Simulation summary

| compound | symmetry | case | method | remark | mean electron effective mass [electron masses] |
|---|---|---|---|---|---|
| SrCaV₂O₇ | No. 5 | - | r2SCAN+D3(BJ)-ATM | doubtful | 2.57 |
| Pb₂SnS₃ | No. 38 | -1% uniaxial strain parallel to [001] | r2SCAN+rVV10 | - | 0.24 |